{"formula": "CuTa2Sb3", "sg": "P-4m2", "xc": "r²SCAN", "remark": "without LO-TO splitting", "top zone-centre optical mode [cm⁻¹]": 197}